When the (110) face of MoCoSi (space group F-43m, #216) (9.8 Å thick film) is calculated with PET-OMat-S (machine-learned potential), the surface energy γ is 1.87 J/m².